Computed values

Formula & Space group & System & Functional & Result \\
\hline
trigonal InAuAgSb & No. 156 & - & PET-OMat-S (machine-learned potential) & ΔHf -0.09 eV/atom \\
T2-MgAl2C2 & - & -3% uniaxial deformation along [11-20], cell otherwise fixed & HSE06@PBE & calculated E_gap 2.49 eV \\